Calculated properties

1. Ba<sub>7</sub>TiW<sub>8</sub>O<sub>32</sub> in I-4: B3LYP (remark: the magnetic order is undecided) maximum local moment m<sub>max</sub> 1.52 μ_B, magnetic polarization J 0.03 T
2. pyrochlore yttrium ruthenate, Mg interstitial: r2SCAN (remark: may include the filling of a band) Mg binding energy (one added atom) 0.52 eV, insertion voltage V<sub>ins</sub> (one Mg atom added) 0.26 V